LaCoRuAs2 [Cccm, no. 66] / HSE06 hybrid DFT / calculated band gap 0.0 eV
Y(OH)F2·H2O [Pnma] / r2SCAN+rVV10 / net magnetization 0.0 μB per atom
CoIBr [P3m1] / r2SCAN+U+rVV10 / largest local moment 2.64 μ_B / saturation magnetisation μ_0M_s 0.00 T / energy of the lowest non-ferromagnetic order relative to the ferromagnetic state -3 meV per magnetic atom
LuTa2VB8 [P6/mmm, no. 191] / r2SCAN meta-GGA / volume 9 A^3/atom
NaSnP [P63mc] / DFT (PBE) / calculated smallest valence-to-conduction band separation at the same k-point 1.02 eV
CsMo3Se3 [P63/m] / r2SCAN meta-GGA / volume 26 A^3/atom
Mg2TiO4 [Pnma] / DD-r2SCANH / DD-r2SCANH minimum direct gap minus fundamental gap 0.11 eV
K2LiScSb2 [Ibam] / r2SCAN meta-GGA / E_form -0.9 eV per atom
RbHS·H2O [Cmc21, no. 36] / HSE06 hybrid DFT / calculated band gap 4.7 eV
NiCoO3 [R-3, no. 148] / r2SCAN+rVV10 / ρ_calc 6.35 g/cm^3 / decomposition energy (negative if stable) -3 meV/atom / cohesion energy 4.95 eV per atom / DOS at E_F 0.36 per eV per atom
BeAl2O4 [P63mc, no. 186] / r2SCAN meta-GGA / ρ_calc 3.71 g/cm^3 / decomposition energy (negative if stable) 31 meV/atom / cohesion energy 6.39 eV per atom; vs expt.: BeAl2O4 (chrysoberyl, Pnma): density 3.75 g/cm³
Sr2YRuO6 [P1, no. 1] / r2SCAN meta-GGA / net magnetization 0.0 μB per atom